Calculated properties

Calculations on AgZn2BO4 (Pc) with r2SCANh yield an atomic volume of 10.5 Å^3/atom.

Calculations on Pb4BiFeTi4O15 (Cmm2) with r2SCAN+U yield an atomic volume of 13.4 Å^3/atom.

With r2SCAN+rVV10, we obtain for Sr4Se3 (R-3m) an atomic volume of 34.4 Å^3/atom.

Calculations on AgAl5Se8 (P-42m) with Boltzmann equation in the hybrid HSE06 yield an off-diagonal fraction κOD/κL at 300 K from phonon Boltzmann transport at the HSE06 level of 5.58 %, an anisotropy factor κ_lat(max)/κ_lat(min) at T = 300 K from the BTE with the HSE06 hybrid functional of 3.10, a HSE06 lattice thermal conductivity along the least conductive direction at 300 K of 1.19 W m⁻¹ K⁻¹, an avg. phonon linewidth/frequency (300 K, BTE, HSE06) of 1.73 % and an average lattice thermal conductivity at 300 K from the Boltzmann transport equation (HSE06) of 2.85 W m⁻¹ K⁻¹.

With AMSET without the carriers' screening of phonons (r2SCAN's bands fitted to HSE06's, with spin-orbit coupling), we obtain for LuZnPO (R-3m) a fraction of hole scattering due to polar phonons in the pure crystal at 900 K of 94 %, a p-type power factor anisotropy at 900 K (AMSET, best-axis peak over worst-axis value at the same doping) of 79.5, a (S²σ)_max for hole doping along the highest-PF axis (AMSET, T = 900 K) of 18.8 μW/(cm K²), an electrical conductivity σ computed with AMSET for 10¹⁹ cm⁻³ hole doping at 900 K of 15 S/cm and an AMSET carrier mobility at a p-type doping level of 10¹⁹ cm⁻³ and T = 900 K of 9 cm² V⁻¹ s⁻¹.

With DFT (r2SCAN), we obtain for Zr6N2H (Pnnm) an atomic volume of 16.3 Å^3/atom.

With r2SCAN+D4, we obtain for α-Ta2C (P-3m1) an enthalpy of formation of -0.70 eV atom⁻¹. Experimentally, Ta2C (P-3m1) has a formation enthalpy of -197.5 kJ/mol (298 K).

With Boltzmann equation in the hybrid HSE06, we obtain for B4 MgO an off-diagonal fraction κOD/κL at 300 K from phonon Boltzmann transport at the HSE06 level of 0.09 %, an anisotropy factor κ_lat(max)/κ_lat(min) at T = 300 K from the BTE with the HSE06 hybrid functional of 1.22, a phonon thermal conductivity κph in the direction where it is lowest, from the Boltzmann equation with HSE06 at 300 K of 101.22 W m⁻¹ K⁻¹, an avg. phonon linewidth/frequency (300 K, BTE, HSE06) of 0.43 % and an orientation-averaged phonon thermal conductivity at 300 K calculated with the HSE06 hybrid functional of 108.6 W m⁻¹ K⁻¹. Measurements on MgO (cubic, Fm-3m) find a thermal conductivity of 37.7 W/(m K) (311 K).